Relaxed structures from a DFT study of interstitial B in GaAlSb2 (P-4m2)

They can include metastable forms and reference structures, such as a clean host or a free molecule. Learned potentials proposed many of the starting structures, and made any amorphous part.

A periodic cell (Al24BGa24Sb48, charge -1), relaxed in r2SCAN+rVV10:
97
Lattice="8.6766 0 -12.2576 4.3383 13.0149 -6.1288 8.6766 4.3383 12.2576" pbc="T T T"
Ga 12.98 13.004 -18.28
Al 10.824 10.861 -15.253
Al 10.922 6.638 -15.104
Sb 15.154 13.03 -13.766
Sb 10.809 13.074 -13.779
Sb 10.84 8.78 -13.605
Ga 12.966 13.057 -12.252
Ga 8.705 4.346 -12.204
Ga 13.045 8.711 -12.175
Ga 8.643 8.697 -12.148
Sb 8.658 2.185 -10.673
Sb 8.657 6.505 -10.665
Sb 12.997 6.498 -10.717
Sb 8.642 10.89 -10.671
Sb 12.991 10.907 -10.713
Sb 17.346 15.179 -10.712
Al 10.849 2.188 -9.17
Al 10.846 6.51 -9.153
Al 10.83 10.86 -9.153
Al 15.166 10.911 -9.227
Al 15.171 15.164 -9.17
Al 6.515 2.312 -9.09
Al 6.519 6.378 -9.072
Al 6.491 10.845 -9.108
Sb 15.055 8.69 -7.789
Sb 10.836 4.343 -7.613
Sb 6.497 8.636 -7.626
Sb 10.836 8.686 -7.609
Sb 10.836 13.043 -7.632
Sb 15.214 13.001 -7.594
Sb 6.23 4.338 -7.417
Sb 6.521 12.917 -7.446
Ga 8.572 4.34 -6.21
Ga 4.32 0.04 -6.092
Ga 13.009 4.341 -6.103
Ga 4.325 8.642 -6.097
Ga 8.655 8.669 -6.082
Ga 13.008 8.678 -6.081
Ga 13.012 13.021 -6.111
Ga 17.373 12.828 -6.033
Ga 8.734 12.993 -6.015
Sb 4.249 2.194 -4.562
Sb 8.66 2.203 -4.594
Sb 4.253 6.479 -4.569
Sb 8.656 6.474 -4.594
Sb 13.009 6.505 -4.564
Sb 13.018 10.855 -4.573
Sb 17.364 15.097 -4.585
Sb 13.024 15.191 -4.582
Sb 4.304 10.808 -4.55
Sb 8.7 10.818 -4.523
Sb 17.402 10.731 -4.305
Al 6.463 2.197 -3.079
Al 6.46 6.47 -3.077
Al 10.821 6.505 -3.042
Al 15.125 6.522 -2.951
Al 6.491 10.846 -3.031
Al 10.87 10.838 -2.998
Al 15.133 10.839 -2.96
Al 15.198 15.211 -3.045
Al 2.24 2.027 -2.839
Sb 2.187 4.332 -1.476
Sb 6.484 4.33 -1.502
Sb 10.861 4.322 -1.51
Sb 15.207 4.298 -1.505
Sb 6.478 8.653 -1.524
Sb 10.86 8.662 -1.475
Sb 10.87 13.033 -1.485
Sb 15.21 13.058 -1.502
Sb 15.162 8.684 -1.419
Ga 4.327 4.325 0.042
Ga 8.671 4.322 -0.014
Ga 13.049 4.251 -0.005
Ga 8.654 8.667 -0.01
Ga 8.66 13.032 -0.013
Ga 13.063 13.106 0.015
Ga 12.998 8.674 0.093
Sb 13.101 6.421 1.502
Sb 8.674 6.487 1.502
Sb 8.665 10.858 1.495
Sb 13.106 10.93 1.509
Sb 4.372 2.179 1.593
Sb 13.029 15.283 1.555
Al 10.902 6.408 2.941
Al 10.896 10.95 2.933
Al 6.493 6.468 3.031
Al 6.543 2.2 3.128
Al 10.849 15.162 3.078
Sb 11.176 8.682 4.204
Sb 10.829 4.368 4.64
Sb 10.833 12.991 4.632
Sb 6.537 4.379 4.674
Ga 8.816 8.681 5.349
Ga 8.694 4.538 6.235
Ga 11.527 8.674 6.866
B 9.437 8.671 7.271
Sb 8.721 6.625 7.965

A periodic cell (Al12BGa12Sb24, charge -1), relaxed in r2SCAN+rVV10 with forces of up to 0.15 eV/Å left:
49
Lattice="-4.3383 -8.6766 -6.1288 4.3383 -8.6766 6.1288 -8.6766 4.3383 6.1288" pbc="T T T"
Al -6.226 -6.61 -3.143
Al -2.186 -6.586 -2.273
Sb -2.198 -12.757 -1.734
Sb -6.304 -4.409 -1.658
Sb -6.516 -8.669 -1.443
Sb -2.086 -4.186 -1.245
Sb -2.229 -8.878 -1.042
Ga -8.49 -4.429 -0.211
Ga -0.126 -13.038 -0.149
Ga -4.21 -13.065 -0.049
Ga -4.348 -4.333 0.12
Ga 0.071 -8.722 0.205
Ga 0.135 -4.251 0.197
Ga -4.493 -8.786 0.271
Sb 0.163 -15.293 1.217
Sb -8.768 -2.231 1.242
Sb 0.055 -10.989 1.542
Sb -8.753 -6.414 1.52
Sb -4.38 -6.516 1.625
Sb 0.039 -6.484 1.616
Sb -4.446 -2.172 1.633
Sb -4.381 -11.004 1.658
Sb 0.03 -2.073 1.68
B -10.798 -2.872 1.922
Al -10.842 -4.946 2.435
Al -6.561 -10.921 3.143
Al -2.119 -10.853 3.062
Al -6.6 -6.468 3.076
Al -2.164 -6.481 3.106
Al -6.729 -2.173 3.063
Al 2.171 -6.427 3.2
Al -2.211 -2.167 3.15
Sb 2.044 -8.746 4.494
Sb -6.521 -13.113 4.62
Sb -6.554 -8.663 4.551
Sb -2.161 -8.678 4.597
Sb -6.575 -4.321 4.636
Sb -6.541 0.012 4.594
Sb -2.167 -4.343 4.678
Ga 4.176 -8.847 5.985
Ga -4.372 -8.637 6.041
Ga -0.013 -8.727 6.167
Ga -4.377 -4.321 6.158
Ga -4.401 0.03 6.17
Sb -4.299 -6.532 7.636
Sb 0.168 -6.546 7.648
Sb -4.376 -2.161 7.697
Al -2.071 -6.519 9.132
Al -6.472 -6.609 9.184

A periodic cell (Al12BGa12Sb24, charge -1), relaxed in r2SCAN+rVV10 with forces of up to 0.26 eV/Å left:
49
Lattice="-4.3383 -8.6766 -6.1288 4.3383 -8.6766 6.1288 -8.6766 4.3383 6.1288" pbc="T T T"
Al -6.511 -6.55 -3.186
Sb -6.504 -8.68 -1.593
Sb -2.11 -8.699 -1.585
Sb -2.235 -4.45 -1.572
Sb -6.561 -4.376 -1.605
Sb -2.082 -13.002 -1.435
Ga -4.3 -8.648 -0.094
Ga -8.782 -4.309 -0.071
Ga -4.326 -13.036 0.017
Ga -0.069 -4.676 -0.027
Ga -4.397 -4.354 -0.037
Ga 0.068 -13.074 0.141
Sb 0.001 -15.418 1.336
Sb -4.242 -10.791 1.443
Sb -4.317 -2.139 1.439
Sb -0.003 -6.763 1.51
Sb -8.71 -6.495 1.462
Sb -4.344 -6.515 1.491
Sb -8.659 -2.158 1.472
Sb 0.22 -10.922 1.688
Sb -0.04 -2.766 1.804
Al -6.431 -10.66 2.921
Al -2.084 -10.844 3.026
Al -6.524 -6.456 3.023
Al -2.168 -6.528 3.049
Al -10.871 -2.245 2.953
Al -6.482 -2.139 3.005
Al -10.826 -6.573 3.089
Al -2.241 -2.232 3.092
Sb -6.676 -12.682 4.574
Sb -2.108 -8.683 4.596
Sb -6.518 -8.602 4.583
Sb -2.191 -4.379 4.629
Sb -6.505 -4.302 4.569
Sb -6.551 -0.015 4.597
Sb 2.295 -8.352 4.666
Ga -8.703 2.702 5.53
B -8.673 -12.551 5.78
Ga -4.314 -8.671 6.072
Ga -8.645 -4.573 6.141
Ga -4.352 -4.364 6.127
Ga -4.343 0.002 6.071
Ga 0.054 -8.528 6.183
Sb -4.359 -6.518 7.619
Sb -4.32 -2.145 7.591
Sb -0.166 -6.432 7.804
Al -6.504 -2.019 9.108
Al -2.454 -6.378 9.428
Al -6.186 -6.422 9.529

A periodic cell (Al12BGa12Sb24, charge -1), relaxed in r2SCAN+rVV10 with forces of up to 0.14 eV/Å left:
49
Lattice="-4.3383 -8.6766 -6.1288 4.3383 -8.6766 6.1288 -8.6766 4.3383 6.1288" pbc="T T T"
Ga -4.281 -8.273 -5.746
Al -6.221 -6.514 -3.361
Sb -3.611 -6.834 -2.296
Sb -6.569 -8.68 -1.621
Sb -6.518 -4.436 -1.631
Sb -2.209 -4.168 -1.596
Sb -2.088 -13.124 -1.419
Sb -2.259 -9.112 -1.4
Ga -8.699 -4.449 -0.098
Ga -4.398 -4.384 -0.029
Ga -4.506 -8.937 0.076
Ga 0.028 -13.355 0.351
Sb -8.698 -2.281 1.447
Sb 0.018 -10.908 1.546
Sb -8.684 -6.604 1.473
Sb -4.38 -6.629 1.455
Sb -0.015 -6.505 1.459
Sb -4.39 -2.21 1.51
Sb -0.04 -2.104 1.506
B 0.007 -15.183 1.588
Sb -4.416 -11.04 1.625
Al -10.862 -6.748 2.994
Al -2.196 -6.527 2.987
Al -6.567 -2.2 3.05
Al -6.576 -10.931 3.141
Al -2.167 -10.88 3.064
Al -6.531 -6.617 3.053
Al 2.13 -6.537 3.089
Al -2.207 -2.21 3.055
Sb -2.136 -8.678 4.527
Sb -6.527 -4.403 4.55
Sb -2.189 -4.384 4.567
Sb -6.526 -0.03 4.574
Sb -6.645 -13.062 4.702
Sb -6.58 -8.747 4.662
Sb 2.27 -8.575 4.757
Ga -4.292 -8.774 6.052
Ga -0.011 -8.702 6.117
Ga -8.679 -4.397 6.119
Ga -4.358 -4.411 6.111
Ga -0.017 -4.446 6.104
Ga -4.349 -0.108 6.092
Ga -8.692 0.036 6.081
Sb -4.334 -6.592 7.62
Sb 0.031 -6.564 7.671
Sb -4.374 -2.251 7.654
Al -6.651 -9.704 8.093
Al -2.182 -6.507 9.21
Al -6.475 -6.323 9.222

A periodic cell (Al12BGa12Sb24, charge +1), relaxed in HSE06:
49
Lattice="-4.3383 -8.6766 -6.1288 4.3383 -8.6766 6.1288 -8.6766 4.3383 6.1288" pbc="T T T"
Al -6.468 -6.529 -3.096
Sb -2.169 -12.965 -1.574
Sb -6.547 -4.357 -1.553
Sb -2.216 -4.376 -1.56
Sb -6.508 -8.662 -1.524
Sb -2.199 -8.665 -1.52
B -0.007 -17.296 0.037
Ga -4.312 -12.981 -0.011
Ga -8.658 -8.65 0.026
Ga -4.36 -8.691 0.036
Ga -0.009 -8.713 -0.012
Ga -8.725 -4.339 0.021
Ga -4.384 -4.339 0.006
Ga -0.013 -4.441 0.098
Sb -0.016 -15.368 1.375
Sb -0.005 -1.938 1.418
Sb -0.021 -10.887 1.511
Sb -8.657 -6.492 1.541
Sb -4.325 -6.506 1.53
Sb -8.679 -2.158 1.529
Sb -4.344 -2.173 1.533
Sb -4.353 -10.863 1.572
Sb 0.027 -6.615 1.624
Al -10.848 -6.447 3.025
Al -10.886 -2.213 3.006
Al -2.162 -2.121 3.038
Al -6.542 -10.826 3.105
Al -2.167 -10.847 3.079
Al 2.146 -10.782 3.054
Al -6.484 -6.481 3.074
Al -2.177 -6.514 3.099
Al -6.518 -2.162 3.063
Sb -2.117 -8.685 4.619
Sb -6.482 -8.646 4.601
Sb -6.506 -4.316 4.601
Sb -2.12 -4.302 4.559
Sb -6.486 0.009 4.606
Ga -8.679 2.14 4.643
Sb -6.712 -12.929 4.782
Sb 2.359 -8.61 4.785
Ga -8.67 -8.741 6.099
Ga -4.306 -8.678 6.129
Ga -4.305 -4.284 6.076
Ga 0.045 -8.667 6.177
Sb -4.313 -6.461 7.604
Sb 0.035 -6.462 7.649
Sb -4.325 -2.155 7.646
Al -2.125 -6.417 9.198
Al -6.44 -2.167 9.242

A periodic cell (Al12BGa12Sb24, net moment 1 μB), relaxed in HSE06:
49
Lattice="-4.3383 -8.6766 -6.1288 4.3383 -8.6766 6.1288 -8.6766 4.3383 6.1288" pbc="T T T"
Al -6.473 -6.518 -3.113
Al -2.205 -6.524 -3.108
Sb -2.164 -12.968 -1.594
Sb -6.557 -4.355 -1.558
Sb -6.504 -8.662 -1.544
Sb -2.184 -8.673 -1.539
Sb -2.178 -4.381 -1.509
Ga -4.305 -12.994 -0.024
Ga -8.662 -8.653 -0.002
Ga -4.349 -8.693 0.013
Ga -8.741 -4.332 0.009
Ga -4.379 -4.338 -0.01
B 0.002 -17.192 0.066
Ga -0.005 -4.471 0.288
Sb -0.005 -15.308 1.375
Sb -0.017 -1.851 1.372
Sb 0.008 -10.894 1.538
Sb -8.671 -6.496 1.524
Sb -4.325 -6.511 1.515
Sb -8.687 -2.153 1.521
Sb -4.356 -2.169 1.526
Sb -4.347 -10.864 1.555
Sb 0.046 -6.752 1.634
Al -10.883 -6.451 2.992
Al -2.151 -2.115 2.998
Al -6.543 -10.83 3.087
Al -2.162 -10.841 3.071
Al 2.189 -10.784 3.097
Al -6.491 -6.487 3.055
Al -2.162 -6.539 3.078
Al -6.53 -2.145 3.065
Sb -2.096 -4.302 4.512
Sb -6.494 -8.651 4.584
Sb -2.121 -8.688 4.623
Sb -6.504 -4.32 4.579
Sb -6.526 -0.003 4.641
Ga -8.698 2.11 4.728
Sb -6.729 -12.909 4.784
Sb 2.38 -8.597 4.814
Ga -4.286 -4.298 6.04
Ga -8.671 -8.712 6.115
Ga -4.316 -8.668 6.12
Ga -8.676 -4.44 6.109
Ga 0.051 -8.652 6.179
Sb -4.321 -6.454 7.598
Sb -4.322 -2.163 7.618
Sb -0.001 -6.457 7.671
Al -2.179 -6.427 9.233
Al -6.43 -2.193 9.241

A periodic cell (Al12BGa12Sb24, charge -1), relaxed in HSE06 with forces of up to 0.20 eV/Å left:
49
Lattice="-4.3383 -8.6766 -6.1288 4.3383 -8.6766 6.1288 -8.6766 4.3383 6.1288" pbc="T T T"
Al -6.498 -6.491 -3.166
Sb -1.831 -8.681 -1.972
Sb -6.581 -8.736 -1.788
Sb -2.18 -12.996 -1.584
Sb -2.159 -4.382 -1.632
Sb -6.422 -4.513 -1.423
Ga -4.188 -8.694 -0.8
Ga -8.649 -4.388 0.002
Ga -4.259 -12.75 0.075
Ga -4.226 -4.622 0.06
Ga -1.463 -8.682 0.71
B -3.551 -8.683 1.135
Sb 0.022 -15.192 1.436
Sb -4.307 -2.303 1.428
Sb 0.041 -2.24 1.398
Sb -8.524 -2.144 1.409
Sb -0.053 -10.844 1.496
Sb -8.542 -6.592 1.463
Sb -0.036 -6.514 1.459
Sb -4.214 -10.719 1.864
Sb -4.202 -6.643 1.857
Al -10.738 -2.101 2.833
Al -10.762 -6.606 2.872
Al -2.138 -2.276 2.922
Al 2.127 -6.518 3.017
Al -6.544 -10.825 3.118
Al -6.416 -2.332 3.07
Al -6.492 -6.394 3.186
Al -1.974 -6.317 3.24
Al -1.998 -10.997 3.276
Sb -6.423 -0.063 4.493
Sb -6.468 -13.047 4.567
Sb 2.183 -8.689 4.554
Sb -6.496 -8.64 4.608
Sb -2.057 -8.647 4.562
Sb -2.121 -4.186 4.744
Sb -6.765 -4.311 4.781
Ga -4.251 -8.646 6.048
Ga -4.444 -4.325 6.04
Ga -8.634 -0.061 5.985
Ga -8.693 -8.654 6.084
Ga 0.046 -8.695 6.145
Ga -4.271 -0.062 6.068
Sb -4.317 -6.492 7.607
Sb 0.026 -6.409 7.563
Sb -4.338 -2.193 7.643
Al -6.524 -6.503 9.122
Al -2.127 -6.524 9.134
Ga -4.313 -4.369 12.197

A periodic cell (Al12BGa12Sb24, charge +3), relaxed in HSE06 with forces of up to 0.12 eV/Å left:
49
Lattice="-4.3383 -8.6766 -6.1288 4.3383 -8.6766 6.1288 -8.6766 4.3383 6.1288" pbc="T T T"
Al -2.184 -10.842 -3.052
Al -6.488 -6.533 -3.003
B -2.176 -6.398 -2.981
Sb -2.181 -4.479 -1.664
Sb -2.186 -8.359 -1.649
Sb -6.435 -4.285 -1.561
Sb -2.147 -13.006 -1.46
Sb -6.539 -8.694 -1.514
Ga -4.356 -12.987 0.01
Ga -4.369 -8.657 -0.037
Ga -8.588 -4.382 -0.037
Ga -4.29 -4.373 -0.02
Sb -4.318 -10.818 1.51
Sb 0.012 -10.803 1.518
Sb -8.664 -6.547 1.522
Sb -4.324 -6.516 1.514
Sb -0.035 -6.528 1.532
Al -10.839 -4.182 1.543
Sb -4.371 -2.205 1.498
Sb -0.046 -2.235 1.503
Sb -8.912 -2.113 1.745
Sb 0.211 -15.112 1.765
Al -2.16 -10.784 3.046
Al -6.487 -10.778 3.057
Al -6.474 -6.478 3.075
Al -2.191 -6.527 3.098
Al -6.531 -2.212 3.083
Al -2.232 -2.172 3.086
Sb -6.498 -12.998 4.601
Sb -6.507 -8.644 4.598
Sb 2.107 -8.631 4.596
Sb -6.464 -4.343 4.618
Sb -2.159 -4.342 4.595
Sb -6.506 -0.026 4.581
Sb -2.193 -8.688 4.656
Ga 4.264 -8.707 6.117
Ga -4.3 -4.365 6.144
Ga -8.65 -4.314 6.068
Ga -8.7 -0.081 6.054
Ga -4.366 -0.071 6.134
Ga -8.606 -8.659 6.174
Ga -4.388 -8.679 6.158
Ga -0.029 -8.671 6.176
Sb -4.288 -6.517 7.685
Sb 0.075 -6.485 7.654
Sb -4.329 -2.209 7.681
Al -6.472 -6.519 9.179
Al -2.104 -6.529 9.202
Al -6.518 -2.118 9.163

A periodic cell (Al12BGa12Sb24, charge +2, net moment 1 μB), relaxed in HSE06:
49
Lattice="-4.3383 -8.6766 -6.1288 4.3383 -8.6766 6.1288 -8.6766 4.3383 6.1288" pbc="T T T"
Al -2.189 -10.849 -3.015
Al -6.478 -6.529 -3.01
B -2.175 -6.462 -3.007
Sb -2.179 -4.526 -1.691
Sb -2.185 -8.422 -1.637
Sb -6.43 -4.298 -1.567
Sb -2.145 -13.034 -1.457
Sb -6.528 -8.695 -1.516
Ga -4.348 -13.006 0.019
Ga -4.359 -8.642 -0.02
Ga -4.282 -4.378 -0.029
Ga -8.575 -4.317 -0.025
Sb -4.307 -10.82 1.501
Sb 0.006 -10.79 1.498
Sb -8.683 -6.517 1.53
Sb -4.341 -6.504 1.528
Sb -0.031 -6.509 1.543
Al -10.826 -4.217 1.533
Sb -4.363 -2.206 1.496
Sb -0.029 -2.216 1.496
Sb 0.197 -15.119 1.731
Sb -8.884 -2.105 1.723
Al -2.151 -10.795 3.048
Al -6.479 -10.792 3.05
Al -6.496 -6.478 3.08
Al -2.197 -6.527 3.103
Al 2.161 -6.487 3.06
Al -6.527 -2.205 3.086
Al -2.209 -2.174 3.072
Sb -6.491 -12.989 4.594
Sb -6.508 -8.652 4.596
Sb 2.106 -8.678 4.584
Sb -6.473 -4.339 4.62
Sb -2.157 -4.339 4.598
Sb -6.511 -0.021 4.592
Sb -2.197 -8.693 4.655
Ga 4.262 -8.655 6.121
Ga -8.661 -4.282 6.084
Ga -4.303 -4.335 6.147
Ga -8.713 -0.07 6.061
Ga -4.362 -0.035 6.135
Ga -8.614 -8.656 6.176
Ga -4.391 -8.658 6.169
Ga -0.026 -8.677 6.169
Sb -4.299 -6.492 7.683
Sb 0.059 -6.498 7.666
Sb -4.332 -2.177 7.679
Al -6.492 -6.551 9.173
Al -2.118 -6.527 9.21

A periodic cell (Al12BGa12Sb24, charge +1), relaxed in DD-RSH-CAM:
49
Lattice="-4.3383 -8.6766 -6.1288 4.3383 -8.6766 6.1288 -8.6766 4.3383 6.1288" pbc="T T T"
Al -6.464 -6.529 -3.098
Al -2.213 -6.55 -3.125
Sb -2.169 -12.963 -1.583
Sb -6.547 -4.358 -1.561
Sb -2.212 -4.374 -1.568
Sb -6.509 -8.662 -1.53
Sb -2.201 -8.663 -1.526
B -0.008 -17.298 0.038
Ga -4.31 -12.981 -0.011
Ga -8.659 -8.65 0.025
Ga -4.361 -8.693 0.037
Ga -0.011 -8.714 -0.012
Ga -8.724 -4.34 0.019
Ga -4.382 -4.339 0.004
Ga -0.013 -4.443 0.105
Sb -0.017 -15.369 1.376
Sb -0.005 -1.938 1.42
Sb -0.023 -10.889 1.515
Sb -8.656 -6.492 1.547
Sb -4.324 -6.505 1.534
Sb -8.681 -2.16 1.536
Sb -4.344 -2.174 1.539
Sb -4.356 -10.865 1.581
Sb 0.027 -6.621 1.634
Al -10.849 -6.445 3.023
Al -2.161 -2.12 3.036
Al -6.544 -10.826 3.108
Al -2.168 -10.846 3.079
Al 2.143 -10.777 3.054
Al -6.483 -6.48 3.074
Al -2.178 -6.514 3.1
Al -6.519 -2.161 3.063
Sb -2.116 -8.686 4.614
Sb -6.48 -8.644 4.597
Sb -6.506 -4.315 4.596
Sb -2.116 -4.301 4.552
Sb -6.49 0.01 4.6
Ga -8.679 2.141 4.643
Sb -6.715 -12.929 4.781
Sb 2.361 -8.61 4.782
Ga -8.671 -8.741 6.097
Ga -4.304 -8.678 6.131
Ga -4.303 -4.284 6.074
Ga 0.046 -8.668 6.176
Sb -4.314 -6.46 7.612
Sb 0.038 -6.463 7.654
Sb -4.325 -2.156 7.652
Al -2.122 -6.413 9.198
Al -6.439 -2.168 9.245

A periodic cell (Al12BGa12Sb24, net moment 1 μB), relaxed in DD-RSH-CAM:
49
Lattice="-4.3383 -8.6766 -6.1288 4.3383 -8.6766 6.1288 -8.6766 4.3383 6.1288" pbc="T T T"
Al -6.468 -6.518 -3.116
Al -2.206 -6.522 -3.109
Sb -2.164 -12.966 -1.604
Sb -6.505 -8.661 -1.551
Sb -6.555 -4.357 -1.566
Sb -2.187 -8.671 -1.547
Sb -2.173 -4.379 -1.514
Ga -4.302 -12.995 -0.024
Ga -8.664 -8.653 -0.001
Ga -4.351 -8.694 0.014
Ga -8.739 -4.333 0.006
Ga -4.378 -4.337 -0.01
B 0.003 -17.198 0.069
Ga -0.004 -4.474 0.291
Sb -0.003 -15.308 1.373
Sb -0.022 -1.861 1.376
Sb 0.004 -10.892 1.544
Sb -8.671 -6.495 1.529
Sb -4.325 -6.511 1.52
Sb -8.687 -2.155 1.526
Sb -4.359 -2.167 1.531
Sb -4.35 -10.866 1.562
Sb 0.048 -6.754 1.645
Al -10.885 -6.451 2.989
Al -2.153 -2.115 2.998
Al -6.545 -10.831 3.089
Al -2.165 -10.841 3.072
Al 2.183 -10.778 3.099
Al -6.491 -6.487 3.055
Al -2.164 -6.538 3.08
Al -6.532 -2.144 3.066
Sb -2.091 -4.3 4.506
Sb -6.492 -8.651 4.579
Sb -2.12 -8.689 4.618
Sb -6.503 -4.319 4.574
Sb -6.531 -0.001 4.635
Ga -8.699 2.111 4.726
Sb -6.732 -12.909 4.781
Sb 2.383 -8.598 4.813
Ga -4.282 -4.298 6.037
Ga -8.673 -8.71 6.112
Ga -4.314 -8.668 6.122
Ga -8.677 -4.438 6.106
Ga 0.053 -8.651 6.177
Sb -4.323 -6.452 7.607
Sb -4.322 -2.164 7.622
Sb 0.002 -6.458 7.677
Al -2.175 -6.423 9.234
Al -6.426 -2.194 9.245

A periodic cell (Al12BGa12Sb24, charge -1), relaxed in DD-RSH-CAM with forces of up to 0.17 eV/Å left:
49
Lattice="-4.3383 -8.6766 -6.1288 4.3383 -8.6766 6.1288 -8.6766 4.3383 6.1288" pbc="T T T"
Al -6.501 -6.491 -3.166
Sb -1.809 -8.68 -1.978
Sb -6.581 -8.738 -1.792
Sb -2.183 -12.997 -1.592
Sb -2.162 -4.379 -1.639
Sb -6.422 -4.516 -1.424
Ga -4.18 -8.694 -0.801
Ga -8.651 -4.387 0.004
Ga -4.257 -12.741 0.077
Ga -4.224 -4.632 0.063
Ga -1.456 -8.682 0.711
B -3.546 -8.682 1.139
Sb 0.021 -15.191 1.442
Sb -4.313 -2.308 1.429
Sb 0.041 -2.244 1.404
Sb -8.517 -2.141 1.415
Sb -0.043 -10.842 1.494
Sb -8.537 -6.593 1.469
Sb -0.026 -6.514 1.455
Sb -4.216 -10.715 1.874
Sb -4.208 -6.647 1.869
Al -10.736 -2.099 2.831
Al -10.76 -6.606 2.871
Al -2.141 -2.279 2.919
Al 2.128 -6.52 3.017
Al -6.548 -10.824 3.119
Al -6.416 -2.344 3.079
Al -6.497 -6.38 3.197
Al -1.968 -6.311 3.236
Al -1.992 -11.001 3.274
Sb -2.054 -8.645 4.546
Sb -6.419 -0.065 4.482
Sb -6.469 -13.048 4.56
Sb 2.182 -8.689 4.551
Sb -6.495 -8.636 4.601
Sb -2.124 -4.182 4.745
Sb -6.81 -4.308 4.804
Ga -4.247 -8.645 6.044
Ga -4.46 -4.326 6.031
Ga -8.631 -0.061 5.977
Ga -8.694 -8.655 6.081
Ga 0.044 -8.695 6.148
Ga -4.27 -0.065 6.07
Sb -4.317 -6.489 7.608
Sb 0.025 -6.404 7.562
Sb -4.341 -2.2 7.647
Al -6.521 -6.501 9.122
Al -2.127 -6.524 9.132
Ga -4.313 -4.37 12.199

A periodic cell (Al12BGa12Sb24, charge +3), relaxed in DD-RSH-CAM:
49
Lattice="-4.3383 -8.6766 -6.1288 4.3383 -8.6766 6.1288 -8.6766 4.3383 6.1288" pbc="T T T"
Al -2.185 -10.837 -3.049
Al -6.481 -6.534 -3.005
B -2.177 -6.395 -2.98
Sb -2.185 -8.354 -1.652
Sb -2.179 -4.477 -1.668
Sb -6.429 -4.283 -1.574
Sb -2.148 -13.006 -1.466
Sb -6.538 -8.696 -1.518
Ga -4.355 -12.987 0.01
Ga -4.364 -8.659 -0.039
Ga -8.579 -4.376 -0.038
Ga -4.288 -4.374 -0.023
Sb -4.323 -10.819 1.52
Sb 0.015 -10.807 1.521
Sb -8.664 -6.544 1.529
Sb -4.322 -6.517 1.522
Sb -0.037 -6.531 1.536
Al -10.84 -4.184 1.544
Sb -4.377 -2.208 1.504
Sb -0.048 -2.232 1.509
Sb 0.212 -15.117 1.769
Sb -8.916 -2.117 1.75
Al -2.157 -10.783 3.042
Al -6.489 -10.779 3.062
Al -6.474 -6.478 3.071
Al -2.189 -6.528 3.099
Al -6.538 -2.209 3.079
Al -2.234 -2.171 3.081
Sb -6.498 -12.994 4.603
Sb -6.508 -8.641 4.595
Sb 2.101 -8.628 4.584
Sb -6.464 -4.341 4.612
Sb -2.159 -4.34 4.589
Sb -6.505 -0.024 4.576
Sb -2.194 -8.69 4.651
Ga 4.255 -8.702 6.115
Ga -4.3 -4.369 6.144
Ga -8.653 -4.318 6.066
Ga -8.7 -0.078 6.056
Ga -4.365 -0.071 6.138
Ga -8.61 -8.667 6.174
Ga -4.388 -8.686 6.159
Ga -0.029 -8.671 6.175
Sb -4.286 -6.522 7.693
Sb 0.079 -6.487 7.661
Sb -4.329 -2.213 7.69
Al -6.473 -6.518 9.181
Al -2.1 -6.522 9.204
Al -6.521 -2.116 9.161

A periodic cell (Al12BGa12Sb24, charge +2, net moment 1 μB), relaxed in DD-RSH-CAM:
49
Lattice="-4.3383 -8.6766 -6.1288 4.3383 -8.6766 6.1288 -8.6766 4.3383 6.1288" pbc="T T T"
Al -2.19 -10.848 -3.011
Al -6.474 -6.531 -3.011
B -2.176 -6.46 -3.005
Sb -2.179 -4.524 -1.696
Sb -2.185 -8.419 -1.642
Sb -6.426 -4.297 -1.578
Sb -2.146 -13.036 -1.462
Sb -6.529 -8.696 -1.521
Ga -4.349 -13.006 0.019
Ga -4.357 -8.644 -0.021
Ga -4.28 -4.378 -0.028
Ga -8.569 -4.313 -0.026
Sb -4.308 -10.821 1.508
Sb 0.007 -10.792 1.502
Sb -8.684 -6.514 1.535
Sb -4.34 -6.505 1.535
Sb -0.034 -6.508 1.549
Al -10.827 -4.219 1.535
Sb -4.366 -2.207 1.502
Sb -0.028 -2.213 1.502
Sb 0.199 -15.122 1.736
Sb -8.889 -2.107 1.729
Al -2.15 -10.794 3.046
Al -6.478 -10.793 3.052
Al -6.497 -6.477 3.078
Al -2.197 -6.528 3.104
Al 2.159 -6.486 3.058
Al -6.531 -2.205 3.083
Al -2.211 -2.172 3.07
Sb -6.491 -12.988 4.593
Sb -6.508 -8.651 4.589
Sb 2.103 -8.678 4.574
Sb -6.472 -4.339 4.615
Sb -2.156 -4.338 4.589
Sb -6.511 -0.021 4.585
Sb -2.198 -8.694 4.651
Ga 4.258 -8.651 6.12
Ga -8.662 -4.284 6.083
Ga -4.302 -4.336 6.147
Ga -8.714 -0.066 6.061
Ga -4.363 -0.035 6.138
Ga -8.614 -8.661 6.176
Ga -4.391 -8.662 6.171
Ga -0.026 -8.677 6.169
Sb -4.296 -6.493 7.689
Sb 0.062 -6.497 7.673
Sb -4.332 -2.179 7.687
Al -6.491 -6.552 9.173
Al -2.116 -6.523 9.212
